Simulation summary

We ran DFT-r2SCAN on nickel manganese sulfide (Ni2MnS2) (space group P-3m1, No. 164) and found that its ρ is 5.64 g/cc, its E_hull (compound itself excluded from the hull) is 174 meV/atom, its cohesive energy is 4.18 eV atom⁻¹ and its density of states at the Fermi level is 0.55 per eV per atom.

When cobalt manganese fluoride (CoMnF6) (space group P-1, No. 2) is calculated with r²SCAN+U, the ρ is 3.93 g/cc and the E_hull (compound itself excluded from the hull) is 33 meV/atom.